Calculated properties

According to RPBE, PtCu (P3m1) has a theoretical Eg of 0.00 eV.
At the PET-OMAD-S (machine-learned potential) level, ZrNb3C4 (R-3m) (+1.5% biaxial strain in the (0001) plane) shows a total energy per atom referenced to zero strain of 6.773 meV per atom and an average in-plane stress (tensile positive) of 6.323 GPa.